First-principles data

Within OFR2, a Sn atom occupying an Al lattice site (4-fold site) in orthorhombic Al9Pd2Sr3 (Immm) (11.1% Sn-doped) is found to have an electronic density of states near the Fermi level (within about 0.4 eV) of 0.398 states/eV per atom.